Computed values

compound, space group, case, method, remark, result
Mo(110)/a-Al2O3/Mo(110) MIM structure with 6.2 added oxygen atoms per nm², -, Mo atom (bonded to 1 H at 1.85 Å and 10 Mo at 2.62 to 3.16 Å; bonded to the added H; 2.0 Å into the electrode from the electrode's outer plane) at interstitial H (3.3 Å into the electrode from the electrode's outer plane) in a stack, LAK ΔSCF on r²SCAN geometries, "atoms' shifts narrowly missed their lab check; one small model of the interface; the stack has a lower, rebuilt form", core-level Mo 3d binding-energy shift (relative to the same atom without the defect) -0.04 eV
Mo(110)/a-SiO2/Mo(110) MIM structure with 1.8 added oxygen atoms per nm², -, "Mo atom (bonded to 1 F at 2.14 Å, 1 O at 2.22 Å and 8 Mo at 2.65 to 3.17 Å; bonded to the added F; in the electrode's outer plane) at interstitial F (1.7 Å into the amorphous SiO2 from the electrode's outer plane) in a stack", PBEsol ΔSCF on r²SCAN geometries, "atoms' shifts narrowly missed their lab check; one small model of the interface; the stack has a lower, rebuilt form", core-level Mo 3d binding-energy shift (relative to the same atom without the defect) 0.27 eV; initial-state part of the Mo 3d shift (relative to the same atom without the defect) 0.30 eV; final-state (screening) part of the Mo 3d shift (relative to the same atom without the defect) -0.03 eV
2H-WSe2, -, "Mo-for-W substitution neighboring a P-for-Se substitution, 2H polytype, at the measured lattice, charge -1, atom: Mo with 1 P at 2.44 Å and 5 Se at 2.52 to 2.53 Å, part of the defect", r²SCAN ΔSCF, "such values missed their lab check, which had only other elements", core-level Mo 3d binding-energy shift (relative to Mo on W's site at charge 0) -0.58 eV; initial-state part of the Mo 3d shift (relative to Mo on W's site at charge 0) -0.61 eV; final-state (screening) part of the Mo 3d shift (relative to Mo on W's site at charge 0) 0.03 eV
2H-MoS2, P63/mmc, "Cl on S's site next to a vacancy of Mo, 2H polytype, at the measured lattice, charge -3, atom: Mo with 5 S at 2.34 to 2.40 Å and 1 Cl at 2.45 Å, 2.5 Å from the defect", r²SCAN ΔSCF, "such values missed their lab check, which had only other elements", core-level Mo 3d binding-energy shift (relative to the perfect crystal) -1.25 eV; initial-state part of the Mo 3d shift (relative to the perfect crystal) -1.11 eV; final-state (screening) part of the Mo 3d shift (relative to the perfect crystal) -0.14 eV
a-HfO2-coated MoS2 monolayer, -, Mo atom (bonded to 5 S at 2.37 to 2.40 Å; 2.3 Å from the defect's centre; 3.0 Å into the monolayer MoS2 from the other interface) at an S vacancy (charge -2; spin moment 2 μB; 1.5 Å into the monolayer MoS2 from the interface) in a stack, r²SCAN ΔSCF on HSE06+D3(BJ) geometries, atoms' shifts narrowly missed their lab check; one small model of the interface; the mean of any spin-split line, core-level Mo 3d binding-energy shift (relative to the same atom without the defect) -1.39 eV